According to r²SCAN, Cu7Cd4As in Pnnm has a width of hyperbolic range of 0.00 eV and a mean interband ε2 from 800 to 2500 nm of 53.

According to r²SCAN, CaLaMg2Ag4 in R-3m has a unscreened plasma energy of free electrons of 4.05 eV, a least unscreened plasma energy over polarisations of 3.84 eV, a lowest plasmon of 10.72 eV, a plasmonic quality −ε1/ε2 at 633 nm of 1.2, a sunlight absorbed by an opaque piece of 28 % and a daylight through a 10 nm film of 43 %.

At the HSE level, MgMnB2O5 in P-1 shows a sizes of the largest moments within atomic spheres (Mn) of 4.16 μB.

At the r²SCAN level, La4FeZn in C2/c shows a net moment of 0.1 μB/atom.

At the r²SCAN level, Ni2IrSn in P4/mmm shows a log moment slope with log volume of 2.47 and a hydrostatic bulk modulus of 208 GPa.

According to r2SCAN+rVV10, CuC5NH3I4 in P-1 has an energy of formation of 0.1 eV/atom.

At the r²SCAN level, Sr3Au8Bi in R3m shows an energy of formation of -0.6 eV/atom.

At the r2SCAN+rVV10 level, La2PtTe in R-3m shows an electrons per atom (filled shells, Te 5s) of 1.6, a band centre from the Fermi level (filled shells, Te 5s) of -11.50 eV, an electrons per atom (filled shells, Te 5p) of 4.5 and a band centre from the Fermi level (filled shells, Te 5p) of -3.14 eV.

According to r²SCAN, Pd5Pt6In in Immm has an interband ε2 (3 eV) of 11 and an interband ε2 (5 eV) of 4.5.

At the r²SCAN level, Pd3Bi2Sb in Cmcm shows a field gradient Vzz (Bi) of 9.48 ×10²¹ V/m², a field gradient's asymmetry (Bi) of 0.40, a quadrupole coupling size (Bi) of 96.7 MHz, a highest NQR line (Bi) of 15.9 MHz, a field gradient Vzz (Sb) of -3.23 ×10²¹ V/m² and a field gradient's asymmetry (Sb) of 0.23.

According to r²SCAN, Ti11Co4Al9 in Cmmm has a field gradient Vzz (Co) of 6.15 ×10²¹ V/m², a field gradient's asymmetry (Co) of 0.09, a quadrupole coupling size (Co) of 62.4 MHz and a highest NQR line (Co) of 13.4 MHz.

At the r²SCAN level, Y2ZrIr2In3 in Amm2 shows a volume of 22 Å³/atom.

At the r²SCAN level, Nd2Ni7P4 in Pmn21 shows a nearest neighbours (Ni–P) of 2.13 Å and a nearest neighbours (Nd–P) of 2.90 Å.

At the r²SCAN level, heidornite (Na2Ca3B5O8(SO4)2(OH)2Cl) shows a mean Bader charge (Na) of 0.91 e, a mean Bader charge (Ca) of 1.68 e, a mean Bader charge (H) of 0.61 e, a mean Bader charge (B) of 2.43 e, a mean Bader charge (S) of 4.09 e and a mean Bader charge (Cl) of -0.79 e.

According to r2SCAN+rVV10, Fr2RbTaPo4 in I-42m has a distance to the next valence band of 0.00 eV.

At the r²SCAN level, YAu5Al2 in Immm shows an interband ε2 (3 eV) of 8.8 and an interband ε2 (5 eV) of 5.3.

According to r2SCAN+rVV10, CsNaSeCl6 in P312 has a mean Bader charge (Cs) of 0.90 e, a mean Bader charge (Na) of 0.88 e, a mean Bader charge (Se) of 1.31 e and a mean Bader charge (Cl) of -0.52 e.

At the r²SCAN level, MgHfZr2 in R3m shows a volume of 23 Å³/atom.

At the r²SCAN level, LaYO2(CN2) in P3m1 shows a hole mass (in the ab plane) of 10 m_e and a hole mass (along c) of 0.87 m_e.

According to r2SCAN+U, K2HgPu3O12 in P-1 has a magnetisation of 0.074 T.

According to r²SCAN, Sr3Au4Zn2In2 in P-3m1 has a colour CIELAB (L*) of 80, a colour CIELAB (a*) of 4, a colour CIELAB (b*) of 4 and a colour CIELAB (C*) of 5.

According to r²SCAN, La2Ag2Sn3 in Cmcm has a colour CIELAB (L*) of 77, a colour CIELAB (a*) of 1, a colour CIELAB (b*) of -1 and a colour CIELAB (C*) of 2.

At the r²SCAN level, La2Rh4InGa3 in P-4m2 shows a unscreened plasma energy of free electrons of 3.77 eV, a least unscreened plasma energy over polarisations of 2.89 eV, a lowest plasmon of 13.01 eV, a plasmonic quality −ε1/ε2 at 633 nm of 0.04, a sunlight absorbed by an opaque piece of 39 % and a daylight through a 10 nm film of 24 %.

At the r²SCAN level, Ca2AgAu3 in Cm shows a mean Bader charge (Ca) of 1.45 e, a mean Bader charge (Ag) of -0.36 e and a mean Bader charge (Au) of -0.85 e.